Task: estimate the HISS result for a $\mathrm{Ir_{In}}$ center in bixbyite In$_{2}$O$_{3}$ (In site, CN = 6 (O), d$_{avg}$ = 2.18 Å, M = 2 μB (q = +2), 1 μB (q = +1)) (remark: from an extrapolated curve; such barriers missed their lab check, and real ones can be far lower).
Answer: classical e⁻ capture barrier (CCD curve crossing, q$_{initial}$ = +2) 0.37 eV

Q: What does DFT-HSE06 give for a $\mathrm{Bi_{In}}$ center in zinc-blende InP (total magnetization (μB): 1 for q = +1, 0 for q = 0) (remark: such barriers missed their lab check, and real ones can be far lower)?
A: The classical e⁻ capture barrier (CCD curve crossing, q$_{initial}$ = +1) is 0.30 eV, the non-radiative electron-capture barrier by Marcus theory, starting from charge state +1 is 0.33 eV, the classical hole capture barrier at charge 0 from the configuration coordinate diagram is 0.73 eV and the hole capture barrier from Marcus theory (initial charge state 0) is 0.57 eV.

Task: estimate the DFT-HSE06 result for $\mathrm{Sc_{Hf}}$–$\mathrm{V_{O}}$ in HfZrO$_{4}$ (Pc, no. 7) (O site, CN = 2 Hf + 2 Zr, ⟨d⟩ = 2.19 Å, M = 0 μB (q = -1) and 1 μB (q = -2)) (remark: the pair isn't bound at some charges; such barriers missed their lab check, and real ones can be far lower).
Answer: classical e⁻ capture barrier (CCD curve crossing, q$_{initial}$ = -1) 0.07 eV

Task: estimate the DFT-HSE06 result for $\mathrm{C_{O}}$–$\mathrm{La_{Hf}}$ in baddeleyite-type HfO$_{2}$ (O site with 3 Hf ligands, mean bond length 2.08 Å, net spin moment 1 μB when the charge is +2 and 2 μB when it is +1, metastable geometry at charge +2) (remark: it has rearranged away from the named sites; one charge is never the lowest (negative U); the host also self-traps holes; from an extrapolated curve; such barriers missed their lab check, and real ones can be far lower).
Answer: classical hole capture barrier at charge +1 from the configuration coordinate diagram 0.23 eV

Task: estimate the HISS result for a $\mathrm{Re_{Ga}}$ center in monoclinic Ga$_{2}$O$_{3}$ (Ga site with 4 O ligands, mean bond length 1.84 Å, net spin moment 0 μB when the charge is +4 and 1 μB when it is +3, metastable geometry at charge +3) (remark: one vibration describes it poorly; the host also self-traps holes; such barriers missed their lab check, and real ones can be far lower).
Answer: classical hole capture barrier at charge +3 from the configuration coordinate diagram 0.00 eV and hole capture barrier from Marcus theory (initial charge state +3) 0.00 eV

Task: estimate the DD-r2SCAN result for a $\mathrm{As_{N}}$ center in wurtzite AlN (total magnetization (μB): 1 for q = +3, 2 for q = +2) (remark: the spin is unsure; one vibration describes it poorly; such barriers missed their lab check, and real ones can be far lower).
Answer: classical hole capture barrier at charge +2 from the configuration coordinate diagram 0.13 eV

Q: What does DD-r2SCAN give for O on N's site next to a vacancy of N in β-Si3N4 (P63/m) (on the N site with 3 Si neighbours at a mean 1.73 Å and the N site with 3 Si neighbours at a mean 1.74 Å, net spin 0 μB at charge +2 and 1 μB at charge +1, in a metastable form at charge +1) (remark: one charge is never the lowest (negative U); the pair isn't bound at some charges; from an extrapolated curve; such barriers missed their lab check, and real ones can be far lower)?
A: The classical e⁻ capture barrier (CCD curve crossing, q$_{initial}$ = +2) is 1.88 eV.

Task: estimate the HISS result for a $\mathrm{C_{La}}$ center in A-La$_{2}$O$_{3}$ (total spin moment of 0 μB in the -1 charge state and 1 μB in the -2 charge state, with a metastable structure in the -1 charge state) (remark: it has rearranged away from the named sites; one charge is never the lowest (negative U); the same atoms are lower as another defect; the host also self-traps holes; such barriers missed their lab check, and real ones can be far lower).
Answer: classical hole capture barrier at charge -2 from the configuration coordinate diagram 2.21 eV

Task: estimate the HISS result for $\mathrm{Al_{Ga}}$–$\mathrm{Fe_{Ga}}$ in hexagonal GaN (total magnetization (μB): 5 for q = 0, 4 for q = -1) (remark: such barriers missed their lab check, and real ones can be far lower).
Answer: classical e⁻ capture barrier (CCD curve crossing, q$_{initial}$ = 0) 0.22 eV, non-radiative electron-capture barrier by Marcus theory, starting from charge state 0 0.19 eV, classical hole capture barrier at charge -1 from the configuration coordinate diagram 1.80 eV and hole capture barrier from Marcus theory (initial charge state -1) 1.78 eV

Q: What does DFT-r2SCAN give for Sr on Zr's site in monoclinic ZrO2 (P21/c) (net spin 1 μB at charge +1 and 0 μB at charge 0) (remark: the same atoms are lower as another defect; such barriers missed their lab check, and real ones can be far lower)?
A: The classical e⁻ capture barrier (CCD curve crossing, q$_{initial}$ = +1) is 2.35 eV.

Task: estimate the HISS result for substitutional Bi on the Al site in alpha-Al$_{2}$O$_{3}$ (R$\bar{3}$c) (spin magnetic moments of 0 and 1 μB in charge states 0 and -1, respectively) (remark: such barriers missed their lab check, and real ones can be far lower).
Answer: classical e⁻ capture barrier (CCD curve crossing, q$_{initial}$ = 0) 0.00 eV and non-radiative electron-capture barrier by Marcus theory, starting from charge state 0 0.00 eV

Task: estimate the DD-r2SCAN result for a $\mathrm{Ti_{B}}$ center in cubic BAs (total spin moment of 0 μB in the +1 charge state and 1 μB in the 0 charge state, with a metastable structure in the +1 charge state) (remark: such barriers missed their lab check, and real ones can be far lower).
Answer: classical hole capture barrier at charge 0 from the configuration coordinate diagram 0.70 eV and hole capture barrier from Marcus theory (initial charge state 0) 0.69 eV

Task: estimate the DFT-HSE06 result for $\mathrm{O_{As}}$–$\mathrm{V_{As}}$ in zinc-blende GaAs (F$\bar{4}$3m, no. 216) (total spin moment of 1 μB in the +1 charge state and 0 μB in the 0 charge state, with a metastable structure in the +1 charge state) (remark: one charge is never the lowest (negative U); one vibration describes it poorly; from an extrapolated curve; such barriers missed their lab check, and real ones can be far lower).
Answer: classical hole capture barrier at charge 0 from the configuration coordinate diagram 0.01 eV and hole capture barrier from Marcus theory (initial charge state 0) 0.00 eV

Q: What does HISS give for $\mathrm{V_{Ge}}$–$\mathrm{V_{Ge}}$ in diamond-cubic Ge (total magnetization (μB): 2 for q = -2, 1 for q = -3) (remark: the spin is unsure; a lower electronic state was found; a real capture probably passes through an excited state; such barriers missed their lab check, and real ones can be far lower)?
A: The classical e⁻ capture barrier (CCD curve crossing, q$_{initial}$ = -2) is 0.27 eV.

Task: estimate the HISS result for a $\mathrm{Al_{B}}$ center in h-BN (total magnetization (μB): 1 for q = -1, 0 for q = -2) (remark: one charge is never the lowest (negative U); such barriers missed their lab check, and real ones can be far lower).
Answer: classical e⁻ capture barrier (CCD curve crossing, q$_{initial}$ = -1) 0.10 eV and non-radiative electron-capture barrier by Marcus theory, starting from charge state -1 0.09 eV

Task: estimate the DFT-r2SCAN result for $\mathrm{Li_{Zn}}$–$\mathrm{N_{O}}$ in InGaZnO$_{4}$ (P2/m, no. 10) (with an ordered cation distribution, O site with local environment 2 Ga + 2 Zn, mean neighbour distance 2.03 Å, net spin moment 2 μB when the charge is +2 and 1 μB when it is +1, in a metastable geometry when it is +1) (remark: one charge is never the lowest (negative U); from an extrapolated curve; such barriers missed their lab check, and real ones can be far lower).
Answer: classical e⁻ capture barrier (CCD curve crossing, q$_{initial}$ = +2) 0.01 eV, non-radiative electron-capture barrier by Marcus theory, starting from charge state +2 0.02 eV, classical hole capture barrier at charge +1 from the configuration coordinate diagram 0.23 eV and hole capture barrier from Marcus theory (initial charge state +1) 0.21 eV

Q: What does DD-r2SCAN give for Hg on Ge's site in rutile GeO2 (P42/mnm) (net spin 2 μB at charge 0 and 1 μB at charge -1) (remark: from an extrapolated curve; such barriers missed their lab check, and real ones can be far lower)?
A: The classical e⁻ capture barrier (CCD curve crossing, q$_{initial}$ = 0) is 0.95 eV.

Task: estimate the DFT-HSE06 result for Ga on Si's site next to a vacancy of Si in 4H-SiC (P63mc) (on the hexagonal site of Si and the hexagonal site of Si, net spin 1 μB at charge 0 and 2 μB at charge -1, in a metastable form at charge -1) (remark: the same atoms are lower as another defect; may be a broken-symmetry spin state; the spin is unsure; the pair isn't bound at some charges; such barriers missed their lab check, and real ones can be far lower).
Answer: classical hole capture barrier at charge -1 from the configuration coordinate diagram 0.29 eV and hole capture barrier from Marcus theory (initial charge state -1) 0.16 eV

Q: What does DD-r2SCAN give for interstitial H in zinc-blende ZnS (F-43m) (net spin 0 μB at charge +1 and 1 μB at charge 0) (remark: a lower electronic state was found; one charge is never the lowest (negative U); one vibration describes it poorly; such barriers missed their lab check, and real ones can be far lower)?
A: The classical hole capture barrier at charge 0 from the configuration coordinate diagram is 0.10 eV.

Q: What does HISS give for vanadium (V, which isn't a vacancy) on Si's site in Si2N2O (Cmc21) (net spin 0 μB at charge +1 and 1 μB at charge 0) (remark: such barriers missed their lab check, and real ones can be far lower)?
A: The classical hole capture barrier at charge 0 from the configuration coordinate diagram is 0.13 eV and the hole capture barrier from Marcus theory (initial charge state 0) is 0.12 eV.

Task: estimate the DFT-HSE06 result for a $\mathrm{S_{O}}$ center in wurtzite ZnO (P6$_{3}$mc, no. 186) (total magnetization (μB): 0 for q = +2, 1 for q = +1) (remark: one charge is never the lowest (negative U); one vibration describes it poorly; such barriers missed their lab check, and real ones can be far lower).
Answer: classical hole capture barrier at charge +1 from the configuration coordinate diagram 1.06 eV

Q: What does DD-r2SCAN give for Au on C's site in C (Fd-3m) (net spin 1 μB at charge +2 and 2 μB at charge +1) (remark: the spin is unsure; from an extrapolated curve; such barriers missed their lab check, and real ones can be far lower)?
A: The classical hole capture barrier at charge +1 from the configuration coordinate diagram is 0.32 eV.

Task: estimate the DFT-r2SCAN result for a vacancy of Ga in zinc-blende GaP (F-43m) (net spin 1 μB at charge -2 and 0 μB at charge -3) (remark: the carrier changes its orbital on the way; from an extrapolated curve; such barriers missed their lab check, and real ones can be far lower).
Answer: classical e⁻ capture barrier (CCD curve crossing, q$_{initial}$ = -2) 0.47 eV

Task: estimate the DD-r2SCAN result for $\mathrm{F_{O}}$–$\mathrm{V_{O}}$ in low quartz (SiO$_{2}$) (total spin moment of 1 μB in the 0 charge state and 0 μB in the -1 charge state, with a metastable structure in the 0 charge state) (remark: it has rearranged away from the named sites; one vibration describes it poorly; such barriers missed their lab check, and real ones can be far lower).
Answer: classical e⁻ capture barrier (CCD curve crossing, q$_{initial}$ = 0) 0.21 eV, non-radiative electron-capture barrier by Marcus theory, starting from charge state 0 0.10 eV and hole capture barrier from Marcus theory (initial charge state -1) 0.76 eV

Q: What does DFT-r2SCAN give for a $\mathrm{Ru_{Ti}}$ center in rutile (TiO$_{2}$) (total magnetization (μB): 2 for q = +2, 3 for q = +1) (remark: depends on the cell's size; the host also self-traps holes; from an extrapolated curve; such barriers missed their lab check, and real ones can be far lower)?
A: The classical hole capture barrier at charge +1 from the configuration coordinate diagram is 0.07 eV and the hole capture barrier from Marcus theory (initial charge state +1) is 0.08 eV.

Task: estimate the HISS result for $\mathrm{V_{Si}}$–$\mathrm{H_{i}}$ in zinc-blende SiGe (ordered-alloy cell, N↑ − N↓ equivalent to 1 μB with defect charge 0 and 2 μB with defect charge -1) (remark: the spin is unsure; the carrier changes its orbital on the way; from an extrapolated curve; such barriers missed their lab check, and real ones can be far lower).
Answer: classical e⁻ capture barrier (CCD curve crossing, q$_{initial}$ = 0) 0.69 eV and classical hole capture barrier at charge -1 from the configuration coordinate diagram 0.32 eV